Calculated properties

Compound; Case; Theory; Remark; Result
Ta(NMe2)5 adsorbed on bare monoclinic HfO2(001); coverage 0.95 per nm², intact; HSE06-D3//r2SCAN+rVV10; "not checked against measurements; partly dissociated, with a bond stretched by over 18%; the clean slab may have lower forms; at best metastable, as a reacted form is lower in r2SCAN+rVV10"; binding energy to the surface (negative if bound) -2.83 eV
Si3H8 on Si-terminated CoSi2(111) pre-covered with 4.0 Cp nm⁻²; 1.49 nm² surface supercell; RPBE//rev-vdW-DF2; "the same calculation in rev-vdW-DF2 missed its lab check on clean surfaces; the layer has a lower arrangement that the search missed"; ΔE_ads (negative for stable adsorption) 0.29 eV
MoI4 adsorbed on Mo(110) precovered with 14.3 Zn per nm²; 1.12 nm² cell; rev-vdW-DF2; this method missed its lab check on clean surfaces; ΔE_ads (negative for stable adsorption) -2.90 eV
Si(CH3)3(OCH(CH2N(CH3)2)(CH3)) adsorbed on Cu(111); -; rev-vdW-DF2; this method missed its lab check; "ΔE_ads (negative for stable adsorption) -0.94 eV; formation energy relative to CH4(g), NH3(g), H2O(g), SiH4(g) and H2(g) 3.48 eV"
SiH3N(CH3)2 adsorbed on the Si-terminated Mo3Si(110) surface pre-covered by 14.8 F nm⁻²; 1.35 nm² surface supercell; optB88-vdW//rev-vdW-DF2; "the same calculation in rev-vdW-DF2 missed its lab check on clean surfaces; the surface itself rearranges; the layer rearranges into a lower form than its reference; an adsorbed state may be short-lived; it may split as it lands; may include a further rebuilding of the surface"; ΔE_ads (negative for stable adsorption) -0.75 eV
SiHMe3 adsorbed on fluorinated rutile SnO2(110), with 4.7 terminal F and 4.7 bridging F per nm²; molecular adsorption, coverage 0.78 nm⁻²; ωB97M-V//r2SCAN+rVV10; "not checked against measurements; depends on the slab's thickness; at best metastable, as a reacted form is lower in r2SCAN+rVV10"; binding energy to the surface (negative if bound) -0.48 eV
B-precovered Rh(111) (23.8 B per nm²) with adsorbed RhF6; 1.01 nm² surface supercell; rev-vdW-DF2; "this method missed its lab check on clean surfaces; the surface itself rearranges; the layer rearranges into a lower form than its reference; an adsorbed state may be short-lived; the layer has a lower arrangement that the search missed"; ΔE_ads (negative for stable adsorption) -7.31 eV
CH3(ads) on Ru(10-15) with an initial EtCp coverage of 1.8 per nm²; 1.69 nm² surface supercell; r2SCAN+rVV10//rev-vdW-DF2; the same calculation in rev-vdW-DF2 missed its lab check on clean surfaces; ΔE_ads (negative for stable adsorption) -2.45 eV
CO on the clean diamond(100)-(2×1) surface with symmetric dimers; molecular adsorption, coverage 0.99 nm⁻²; r2SCAN+rVV10; "this method missed its lab check; a lower magnetic state wasn't used"; binding energy to the surface (negative if bound) -1.49 eV
RuCp2 adsorbed on amorphous Ta2O5 with 4.7 OH per nm²; molecular adsorption, coverage 0.79 nm⁻²; rev-vdW-DF2//r2SCAN+rVV10; "not checked against measurements; one small patch, and a learned potential made the glass; the surface is metastable, as it has a lower form"; binding energy to the surface (negative if bound) -0.94 eV
SiHCl3 adsorbed on Si-terminated NiSi2(111) precovered with 15.6 Si per nm²; 1.15 nm² cell; r2SCAN+rVV10//rev-vdW-DF2; the same calculation in rev-vdW-DF2 missed its lab check on clean surfaces; "ΔE_ads (negative for stable adsorption) -0.36 eV; change in adsorption energy relative to the clean surface (positive = weaker binding) 0.05 eV"
SiHI3* on TiSi2(131) (C54 phase, Si/Ti termination, cell with a < b < c); -; rev-vdW-DF2; "this method missed its lab check; some starts fell apart, so it may be short-lived"; ΔE_ads (negative for stable adsorption) -2.96 eV
O3 adsorbed on the clean TaC(100) surface; molecular adsorption, coverage 0.78 nm⁻²; rev-vdW-DF2; "the same calculation in r2SCAN+rVV10 missed its lab check; at best metastable, as a reacted form is lower in r2SCAN+rVV10"; binding energy to the surface (negative if bound) -4.33 eV
aniline adsorbed on β-Si3N4(10-10) with 4.5 NH2 and 4.5 NH per nm²; molecular adsorption, coverage 0.76 nm⁻²; HSE06-D3//r2SCAN+rVV10; not checked against measurements; binding energy to the surface (negative if bound) -0.96 eV
adsorbed ZrCl4 on Si(111):F with every surface Si site bearing one F; molecular adsorption, coverage 0.87 nm⁻²; rev-vdW-DF2//r2SCAN+rVV10; "not checked against measurements; an idealized termination; at best metastable, as a reacted form is lower in r2SCAN+rVV10"; binding energy to the surface (negative if bound) -0.29 eV
acetic acid adsorbed on Ge(100)-(2×1), with one SH and one H on each dimer, and every SH on the same side of the row; coverage 0.78 per nm², intact; HSE06-D3//r2SCAN+rVV10; not checked against measurements; binding energy to the surface (negative if bound) -0.62 eV